Simulation summary

Nb8As7P (P1) by DFT-PBE → density 7.706 g/cm3, mean nearest-neighbour (NN) spacing 2.597 Å, unit cell dimension a 6.345 Å, b 6.903 Å, c lattice constant 6.923 Å, mean nearest-neighbour (NN) distance of phosphorus for a coordination number of 6 2.573 Å
monoclinic Zn2InAl2GaO8 (Cm) by DFT-PBE → density 5.316 g/cm3, mean nearest-neighbour (NN) spacing 1.944 Å, unit cell dimension a 17.36 Å, b 3.214 Å, c lattice constant 5.606 Å, conventional unit-cell parameter β 96.48 °
cubic ordered AlSb0.25P0.75 (P-43m) by DFT-PBEsol → density 2.983 g/cm3, mean nearest-neighbour (NN) spacing 2.424 Å, unit cell dimension a 5.642 Å, mean nearest-neighbour (NN) distance of antimony for a coordination number of 4 2.571 Å, mean nearest-neighbour (NN) distance of phosphorus for a coordination number of 4 2.403 Å
monoclinic SnGeBi3SbTe8 (Cm) by PBE+D3(BJ) → density 7.247 g/cm3, mean nearest-neighbour (NN) spacing 3.012 Å, unit cell dimension a 27.58 Å, b 4.343 Å, c lattice constant 7.534 Å, conventional unit-cell parameter β 95.33 °
monoclinic GeSnSi4N8 (Pm) by DFT-PBEsol → density 4.215 g/cm3, mean nearest-neighbour (NN) spacing 1.770 Å, unit cell dimension a 7.895 Å, b 3.019 Å, c lattice constant 7.923 Å, conventional unit-cell parameter β 119.9 °
CsNa3 (P4/mmm) by DFT-PBEsol → density 1.651 g/cm3, mean nearest-neighbour (NN) spacing 3.814 Å, unit cell dimension a 4.576 Å, c lattice constant 9.698 Å, mean nearest-neighbour (NN) distance of sodium for a coordination number of 8 3.872 Å
trigonal Cd4Hg2SeS5 (P3m1) by DFT-PBEsol → density 5.925 g/cm3, mean nearest-neighbour (NN) spacing 2.537 Å, unit cell dimension a 4.161 Å, c lattice constant 20.37 Å, mean nearest-neighbour (NN) distance of sulfur for a coordination number of 4 2.536 Å, mean nearest-neighbour (NN) distance of selenium for a coordination number of 4 2.607 Å
PbSi3Sn4 (Cm) by DFT-PBEsol → density 5.403 g/cm3, mean nearest-neighbour (NN) spacing 2.631 Å, unit cell dimension a 14.48 Å, b 4.364 Å, c lattice constant 7.565 Å, conventional unit-cell parameter β 99.90 °
triclinic TeSe3O12 (P-1) by DFT-PBE → density 5.280 g/cm3, mean nearest-neighbour (NN) spacing 1.841 Å, unit cell dimension a 4.912 Å, b 5.035 Å, c lattice constant 7.076 Å, mean nearest-neighbour (NN) distance of tellurium for a coordination number of 6 1.950 Å
orthorhombic AlIn2GaSe4 (I222) by DFT-r2SCAN → density 5.094 g/cm3, mean nearest-neighbour (NN) spacing 2.661 Å, unit cell dimension a 6.501 Å, b 7.973 Å, c lattice constant 8.077 Å, mean nearest-neighbour (NN) distance of indium for a coordination number of 4 2.959 Å
TaNbW12 (Cmmm) by DFT-PBE → density 17.97 g/cm3, mean nearest-neighbour (NN) spacing 2.755 Å, unit cell dimension a 4.521 Å, b 22.43 Å, c lattice constant 4.520 Å, mean nearest-neighbour (NN) distance of tantalum for a coordination number of 8 2.801 Å
Ta3Si2Ge4 (C2) by DFT-PBEsol → density 10.71 g/cm3, mean nearest-neighbour (NN) spacing 2.611 Å, unit cell dimension a 4.879 Å, b 8.468 Å, c lattice constant 6.674 Å, conventional unit-cell parameter β 90.09 °